Calculated properties

## a-InGaZnO4, O atom (bonded to 1 In, 1 Ga and 2 Zn; 2.55 Å from the defect) at an O vacancy (charge +2; the missing O was bonded to 2 In and 2 Zn; nearest metals Zn at 2.0 Å, In at 2.2 Å, In at 2.5 Å, Zn at 2.6 Å and Ga at 3.1 Å)
DFT-r2SCAN results
remark: such values missed their lab check; a learned potential made the glass; includes a lasting rearrangement of the glass
¹⁷O C_Q: 1.33 MHz
ηQ: 0.75

## a-Ga2O3, O atom (bonded to 3 Ga at 1.85 to 1.98 Å) (the lower in coupling of 2 such), defect-free, melt-quenched sample 4
r2SCAN with semicore states results
remark: such values missed their lab check; a learned potential made the glass
¹⁷O C_Q: 5.31 MHz

## amorphous phase of In-Ga-Zn-O with 1:3:2 cation stoichiometry, O atom (bonded to 1 In and 3 Zn at 2.02 to 2.04 Å), defect-free, melt-quenched sample 7
r2SCAN with semicore states results
remark: such values missed their lab check; a learned potential made the glass
¹⁷O C_Q: -2.36 MHz

## amorphous phase of In-Ga-Zn-O with 2:1:1 cation stoichiometry, O atom (bonded to 3 In and 1 Zn; 3.66 Å from the defect) at interstitial H (charge +1; as a hydroxyl; nearest metals In at 2.6 Å, Ga at 2.6 Å, In at 2.7 Å, Ga at 2.8 Å and In at 2.8 Å)
LAK on r2SCAN geometries results
remark: such values missed their lab check; a learned potential made the glass
¹⁷O C_Q: 2.01 MHz